Calculated properties

Crystal & Space group & Case & Theory & Remark & E$_{f}$ [eV per atom] \\
\hline
MnFe$_{5}$Ni$_{4}$ & P4mm, No. 99 & - & PBEsol & - & 0.00 \\
Pb$_{2}$Sn$_{2}$S$_{3}$Te & P$\bar{1}$, No. 2 & - & PBEsol & doubtful: it relaxed to a cell whose proportions differ from the given one's by over 8% & -0.44 \\
FeRuRh8Ni2 & Cm & - & MS-PBEl & doubtful: it includes the strain energy of another functional's geometry & 0.04 \\
CsKC$_{2}$ & Pnma, No. 62 & - & r2SCAN+SOC & doubtful: it includes the strain energy of another functional's geometry & 0.08 \\
BaLaAu$_{2}$Sn$_{2}$ & P$\bar{3}$m1, No. 164 & - & PBEsol & - & -0.81 \\
YAgCuIn & F$\bar{4}$3m, No. 216 & - & PBEsol & - & -0.36 \\
NbCoGe & F$\bar{4}$3m, No. 216 & - & SevenNet-0 (machine-learned potential) & - & -0.38 \\
VCo$_{3}$Ga$_{2}$ & P4/mmm, No. 123 & - & TM & doubtful: it includes the strain energy of another functional's geometry & -0.30 \\
NaMg2AlS4 & I-42m & - & MACE-MPA-0 (machine-learned potential) & - & -1.31 \\
Mo$_{3}$Ge$_{2}$Si$_{4}$ & I4/mmm, No. 139 & - & BEEF-vdW & doubtful: it includes the strain energy of another functional's geometry & -0.32 \\
Mn$_{4}$Co$_{6}$SiGe & Amm2, No. 38 & - & PBEsol & - & -0.21 \\
Mg4RhAu2Ag & R-3m & - & PBEsol & - & -0.47 \\
Ni$_{2}$AgSn$_{4}$ & R$\bar{3}$m, No. 166 & - & PET-OMat-S (machine-learned potential) & - & -0.16 \\
Cu$_{2}$In$_{3}$GaTe$_{8}$ & F222, No. 22 & - & mBEEF & doubtful: it includes the strain energy of another functional's geometry & -0.27 \\
TiWCu & P4/nmm, No. 129 & - & PET-OMat-S (machine-learned potential) & - & -0.13 \\
ZnCd$_{4}$Se$_{5}$ & I$\bar{4}$, No. 82 & - & r2SCAN & - & -0.77 \\
SrLaIn & P63/mmc & - & LDA & doubtful: it includes the strain energy of another functional's geometry & -0.38 \\
Ti4Fe2Ir4Pd2ZnGa3 & Fmm2 & - & MACE-MPA-0 (machine-learned potential) & - & -0.63 \\
Hf2ZrSnS8 & C2/m & sheet, 1 layer & BEEF-vdW & doubtful: it includes the strain energy of another functional's geometry & -1.26 \\
BeZnCuGaS$_{4}$ & I$\bar{4}$, No. 82 & - & PBEsol & - & -0.78 \\
Pt10CuAg & Cm & - & TM & doubtful: it includes the strain energy of another functional's geometry & 0.05 \\
SrCuCrS$_{3}$ & P2$_{1}$/m, No. 11 & - & TM & doubtful: it includes the strain energy of another functional's geometry & -1.16 \\
Pd4Cu3Sn2 & C2/m & - & r2SCAN & - & -0.32 \\
YLuHf4C3N3 & P2/m & - & SevenNet-l3i5 (machine-learned potential) & - & -1.34 \\